The (112̄0) surface of In₂AgNi₂ in P3̄m1 (t_film = 8.6 Å) was studied in GGA-PBEsol (remark: doubtful), where its density of states within about 0.2 eV of the Fermi level equals 0.624 states/eV per atom.
Within r²SCAN, W2Mo3 in I4/mmm is found to have a density of states within about 0.2 eV of the Fermi level of 0.494 states/eV per atom.
The (100) surface of TiCoPtGa in I-4m2 (7.7 Å film) was studied in SCAN+rVV10, where its density of states within about 0.2 eV of the Fermi level equals 0.629 states/eV per atom.
The (100) surface of Ta2RuPt in I4/mmm (8.1 Å film) was studied in HISS+SOC, where its density of states within about 0.2 eV of the Fermi level equals 0.692 states/eV per atom.
Within TASK, the (001) surface of Mo₂Sc₂C₃ in C2/m (t_film = 10.3 Å) is found to have a density of states within about 0.2 eV of the Fermi level of 0.503 states/eV per atom.
Within HSE, RhPdGa in I4mm is found to have a density of states within about 0.2 eV of the Fermi level of 0.391 states/eV per atom and a mean Fermi velocity of 7.564 10⁵ m/s.
Within GGA-PBEsol, the (112̄0) surface of ScYSe₂ in R3m (t_film = 9.6 Å) is found to have a density of states within about 0.2 eV of the Fermi level of 0.622 states/eV per atom.
Within HSEsol, the (100) surface of Pd₂SrSi₂ in I4/mmm (t_film = 10.7 Å) is found to have a density of states within about 0.2 eV of the Fermi level of 0.410 states/eV per atom.